DFT results

moly disilicide (MoSi$_{2}$) (space group I4/mmm), (001) cleavage through a layer of substitutional Fe on Mo sites, C11b structure with 2.44 Fe atoms per nm² (equivalently 1 per 4 2D primitive cells), neutral cell, separation between planes 1.33 Å apart, both cleavage faces terminated by Si by r²SCAN => unrelaxed E$_{sep}$ (opening δ = 0.25 Å) 0.379 J/m^2, unrelaxed E$_{sep}$ (opening δ = 0.45 Å) 0.978 J/m^2, unrelaxed E$_{sep}$ (opening δ = 0.56 Å) 1.341 J/m^2, unrelaxed E$_{sep}$ (opening δ = 0.65 Å) 1.638 J/m^2, unrelaxed E$_{sep}$ (opening δ = 0.9 Å) 2.417 J/m^2, unrelaxed E$_{sep}$ (opening δ = 1.4 Å) 3.568 J/m^2